| Crystal | Symmetry | Case | Theory | Result |
|---|---|---|---|---|
| SrPbO3 | Pm-3m | on the lattice of SrTiO3 | SevenNet-0 (machine-learned potential) | bulk modulus B 263 GPa |
| AlSnTe2 | #123 | same cell size and shape as InSnTe2 | LDA | near-Fermi-level density of states (DOS, window half-width ≈ 0.2 eV) 0.448 states/eV per atom; avg. Fermi velocity vF 5.527 10⁵ m/s |